DFT results

The reaction Ru(chd)(CO)3 → Ru(chd)(CO)2* + CO* (Ru(chd)(CO)3 = tricarbonyl(1,3-cyclohexadiene)ruthenium) at a full inhibitor layer of ethanol (bound by EtOH → C2H5O* + ½ H2; 5.7 per nm²), less one molecule per cell, on pristine Ru(0001) (1.57 nm² supercell) was studied in optB88-vdW//r²SCAN+rVV10 (remark: not checked against measurements; the inhibitors move aside, over an unknown barrier), where its reaction energy (from the separated reactants to the adsorbed products) equals -2.17 eV. Within r²SCAN+rVV10, the reaction Co(C5H5)(CO)* → Co(C5H5)* + CO* (further dissociation; following CoCp(CO)2 → Co(C5H5)(CO)* + CO*; the grafted Co is bonded to three Mo of the surface) on bare Mo(110) (1.12 nm² cell) (remark: not checked against measurements) is found to have a reaction energy of 0.24 eV and a reaction energy (to the product, at the best site found) of 0.17 eV. the reaction CH2C(CH)CH2* → CH2CCH2* + CH* on Si-terminated tetragonal WSi2(112) was studied in RPBE//rev-vdW-DF2 (remark: not checked against measurements; the surface itself rearranges), where its reaction energy (each species adsorbed separately) equals 0.06 eV. Within rev-vdW-DF2, the reaction CH* → C* + H* on Si-terminated IrSi(011) (axes b < a < c) (remark: not checked against measurements) is found to have a reaction energy (each species adsorbed separately) of 0.70 eV. Within r²SCAN+rVV10//rev-vdW-DF2, Ta(NH$_3$)I$_2$* → Ta(NH$_3$)I* + I* on the N-terminated ε-TaN(10$\bar{1}$1) surface (remark: this method puts whole depositions too far uphill) is found to have a reaction energy (each species adsorbed separately) of -0.12 eV. the reaction AlHI* → AlI* + H* on Al/Ir-terminated IrAl(110) was studied in optB88-vdW//rev-vdW-DF2 (remark: this method puts whole depositions too far uphill; a bond is so stretched that an adsorbate may be little more than its pieces), where its reaction energy (each species adsorbed separately) equals -0.15 eV. Within PBE0-D3(BJ) on r²SCAN+rVV10 geometries, the reaction Si-O + HBr → Si-Br + H-O of one molecule with one Si-O bond in porous OSG low-k dielectric (SiCOH) with Si:CH3 = 3:2 (represented by Si$_{27}$C$_{18}$O$_{45}$H$_{54}$) (representative scissile bond of 1.62 Å, attacked Si center 4-fold coordinated by O, departing O 2-fold by Si with a bond angle of 141°) (remark: the same calculation in r2SCAN+rVV10 missed its lab check on reaction energies; the glass is a bond-switching model) is found to have a reaction energy (from the free gas and the empty glass, negative if favourable) of 0.06 eV. the reaction RhF6* → RhF5* + F* on Rh(111) was studied in rev-vdW-DF2 (remark: this method puts whole depositions too far uphill), where its reaction energy (each species adsorbed separately) equals -1.20 eV. The reaction O-H* + Ru(acac)2(CO)2 → O-Ru(acac)(CO)2* + Hacac (Ru(acac)2(CO)2 = bis(acetylacetonato)dicarbonylruthenium) at a full inhibitor layer of bis(dimethylamino)dimethylsilane (bound by SiMe2(NMe2)2 + H* → SiC4H12N* + C2H7N; 0.7 per nm²) on methylated a-SiO$_2$ (SiOCH model) with 2.8 Si-CH$_3$ and 1.4 OH per nm² (1.45 nm² supercell) was studied in HSE06-D3(BJ)//r²SCAN+rVV10 (remark: not checked against measurements; one patch of a glass that a learned potential made; the slab may have a lower form), where its reaction energy (from the separated reactants to the adsorbed products) equals 0.19 eV and its reaction energy (from the separated reactants to the separated products) equals 1.33 eV. Within rev-vdW-DF2 on r²SCAN+rVV10 geometries, the reaction Zr-O + H2O → Zr-OH + H-O of one molecule with one Zr-O bond in ZrSiO$_4$ with an amorphous structure (one scissile bond of 2.09 Å selected for a low-lying transition state, with 5 O around the target Zr and 3 Zr around the leaving O, whose other bonds are at 98° and 149° to it) (remark: the same calculation in r2SCAN+rVV10 missed its lab check on reaction energies; a learned potential made the glass; other bonds change too; the search is unsure in glasses with a metal; the attacked bond doesn't fully break) is found to have a reaction energy (from the free gas and the empty glass, negative if favourable) of -1.07 eV. The reaction N-H* + Hf(MeCp)2Me2 → N-Hf(MeCp)Me2* + MeCpH (Hf(MeCp)2Me2 = dimethylbis(methylcyclopentadienyl)hafnium) on a-Si$_3$N$_4$ with 4.3 NH$_2$/nm² and 4.3 NH/nm² (2.33 nm² supercell) was studied in r²SCAN+rVV10 (remark: not checked against measurements; its edge-sharing tetrahedra may be unusually reactive; one patch of a glass that a learned potential made; the slab has a lower form), where its reaction energy (from the separated reactants to the adsorbed products) equals -0.20 eV, its reaction energy (from the separated reactants to the separated products) equals 0.38 eV and its desorption energy of the gaseous product equals 0.58 eV. *Si$_3$H$_8$ → *SiH$_3$SiH$_2$SiH$_2$ + *H on C54-TiSi$_2$(111) (Si-terminated) was studied in r²SCAN+rVV10//rev-vdW-DF2 (remark: not checked against measurements), where its reaction energy (each species adsorbed separately) equals -0.47 eV. Within optB88-vdW//rev-vdW-DF2, P2(a) → 2 P(a), NiSi(111), Ni/Si termination (remark: not checked against measurements) is found to have a reaction energy (each species adsorbed separately) of -0.61 eV. Within rev-vdW-DF2, the dissociation of adsorbed CF$_3$C(O)CC(CF)O into adsorbed CF$_2$C(O)CC(CF)O and F on Cu(111) (remark: not checked against measurements) is found to have a reaction energy (each species adsorbed separately) of 0.55 eV. Within RPBE//rev-vdW-DF2, Cl atom transfer from adsorbed SiHCl$_2$ to the Si-terminated Mo$_5$Si$_3$(110) surface, leaving SiHCl* (remark: not checked against measurements) is found to have a reaction energy (each species adsorbed separately) of -0.08 eV. The reaction O-H* + Si2Cl6 → O-Si(SiCl3)Cl2* + HCl (first ligand exchange; SiCl3 = trichlorosilyl) on hydroxylated monoclinic HfO$_2$(001) with 7.6 bridging OH/nm² (1.06 nm² surface cell) was studied in RPBE//r²SCAN+rVV10 (remark: not checked against measurements; other bonds change too), where its reaction energy (from the separated reactants to the separated products) equals 0.30 eV, its reaction energy (from the separated reactants to the adsorbed products, before desorption) equals 1.03 eV and its desorption energy of the gaseous product equals -0.73 eV. Within rev-vdW-DF2//r²SCAN+rVV10, the reaction N-H* + MoCl5 → N-MoCl4* + HCl on AlN(0001) with 75% of the surface Al atoms bearing NH$_2$ and 25% bearing NH$_3$ (1.00 nm² supercell) (remark: not checked against measurements; other bonds change too; the polar slab has an unscreened field) is found to have a reaction energy (from the separated reactants to the adsorbed products) of -1.94 eV, a reaction energy (from the separated reactants to the separated products) of -1.54 eV and a desorption energy of the gaseous product of 0.40 eV. Within RPBE//r²SCAN+rVV10, the reaction AsH2* + H* → AsH* + H2(g) (elimination from an adsorbed fragment; the group's H leaves with the other site's H) at two neighbouring rebonded atoms at a step's foot (Si-AsH2 and Si-H) on stepped Si(001)-(2×1) with rebonded SB steps, H-terminated except at the reaction site (4.73 nm² surface cell) (remark: not checked against measurements; its electronic state is in doubt; the path's product lies well above the lowest) is found to have a reaction energy (to the separated products) of 1.82 eV and a desorption energy of the gaseous product of -0.11 eV. The reaction Zr-O + H2O → Zr-OH + H-O of one molecule with one Zr-O bond in ZrO$_2$ with an amorphous structure (attack on Zr bonded to 7 O, cleaving one typical 2.05 Å bond to O that links 3 Zr, at 98° and 140° to that bond) was studied in PBE0-D3(BJ) on r²SCAN+rVV10 geometries (remark: the same calculation in r2SCAN+rVV10 missed its lab check on reaction energies; a learned potential made the glass; other bonds change too; the search is unsure in glasses with a metal; the attacked bond doesn't fully break), where its reaction energy (from the free gas and the empty glass, negative if favourable) equals 0.17 eV. Within optB88-vdW//rev-vdW-DF2, the reaction of adsorbed NH$_2$ with adsorbed O to give adsorbed NH and OH on silicon-terminated PtSi(011) (lattice constants b < a < c) (remark: not checked against measurements; the surface itself rearranges) is found to have a reaction energy (each species adsorbed separately) of 0.35 eV. the reaction Ti(NH)Br3* → TiNBr3* + H* on N/Ti-terminated TiN(100) was studied in r²SCAN+rVV10//rev-vdW-DF2 (remark: this method puts whole depositions too far uphill), where its reaction energy (each species adsorbed separately) equals 0.86 eV. The reaction O-H* + Hf(NEtMe)4 → O-Hf(NEtMe)3* + HNEtMe (Hf(NEtMe)4 = tetrakis(ethylmethylamido)hafnium) on amorphous Al$_2$O$_3$ surface with an OH density of 7.2 nm⁻² (2.22 nm² supercell) was studied in optB88-vdW//r²SCAN+rVV10 (remark: not checked against measurements; one patch of a glass that a learned potential made; the slab has a lower form), where its reaction energy (from the separated reactants to the adsorbed products) equals -2.07 eV, its reaction energy (from the separated reactants to the separated products) equals -1.89 eV and its desorption energy of the gaseous product equals 0.17 eV. Within r²SCAN+rVV10//rev-vdW-DF2, the splitting of adsorbed C$_2$H$_5$ into adsorbed C$_2$H$_4$ and one hydrogen adatom on the silicon-terminated (10$\bar{1}$1) plane of hexagonal MoSi$_2$ (remark: not checked against measurements) is found to have a reaction energy (each species adsorbed separately) of -0.24 eV. the dissociation of adsorbed CH$_3$C(CH)O into adsorbed CH$_3$C(C)O and H on Co(0001) was studied in r²SCAN+rVV10//rev-vdW-DF2 (remark: not checked against measurements), where its reaction energy (each species adsorbed separately) equals 0.64 eV. the reaction SiClCH2CHCH2* → SiCH2CHCH2* + Cl* on Si-terminated NiSi2(111) was studied in optB88-vdW//rev-vdW-DF2 (remark: not checked against measurements), where its reaction energy (each species adsorbed separately) equals -0.06 eV. SiFI₂* dissociation to SiI₂* + F* on the CoSi(100) surface exposing both Co and Si was studied in RPBE//rev-vdW-DF2 (remark: not checked against measurements), where its reaction energy (each species adsorbed separately) equals 0.19 eV. the surface dissociation step Al(CH$_3$)F* + * → Al(CH$_3$)* + F* on Al/Rh-terminated RhAl(110) was studied in RPBE//rev-vdW-DF2 (remark: this method puts whole depositions too far uphill), where its reaction energy (each species adsorbed separately) equals 0.59 eV. the reaction Ti(C6H6)* → Ti* + C6H6* on Al-terminated γ-TiAl(110) was studied in r²SCAN+rVV10//rev-vdW-DF2 (remark: this method puts whole depositions too far uphill; the energy of spin polarization is rev-vdW-DF2's; the slab's lower magnetic state isn't used), where its reaction energy (each species adsorbed separately) equals 2.14 eV. Within r²SCAN+rVV10, the etch step *PtF5 + *F → PtF6(g) (the Pt is an adatom, and takes F from the terrace) on F-covered Pt(111) (8.4 F atoms per nm² on the terrace) (1.07 nm² surface cell) (remark: not checked against measurements; its electronic state is in doubt; the initial surface has a lower form) is found to have a reaction energy (to the adsorbed products, before desorption) of -0.02 eV and a reaction energy (to the adsorbed product in its lowest form found) of -0.44 eV. Within rev-vdW-DF2, the elementary step CH$_3$N(C)CH$_2$CH(CH$_3$)O* + O* → CH$_3$N(C)CH$_2$CH(CH$_2$)O* + OH* on Ni(111) (remark: not checked against measurements) is found to have a reaction energy (each species adsorbed separately) of 0.81 eV. the reaction SiCl3OC(CH3)(CHC(CH3)(O))* → SiCl2OC(CH3)(CHC(CH3)(O))* + Cl* on Ru/Si-terminated CsCl-type RuSi(110) was studied in optB88-vdW//rev-vdW-DF2 (remark: not checked against measurements; a lower, chelated state may have been missed), where its reaction energy (each species adsorbed separately) equals -0.73 eV. The reaction BH3(g) + H* → BH2* + H2(g) (exchange with a surface group; the two bonds swap partners) at a surface Si atom on hydrogen-passivated silicon (001) 2×1 surface with one buried Ge atom just under the reaction site (2.36 nm² surface cell) was studied in r²SCAN+rVV10 (remark: not checked against measurements; other bonds change too), where its reaction energy (from the separated reactants to the separated products) equals -0.16 eV.